{"compound": "C8H10Br3Cu2NO2", "space_group": "P-1", "method": "r²SCAN+rVV10", "energy above hull [meV/atom]": 188, "cohesive energy [eV/atom]": 4.44, "density [g/cm³]": 2.77}
{"compound": "Rb2La2US6", "space_group": "C2/m", "method": "HSE", "calculated band gap [eV]": 2.73}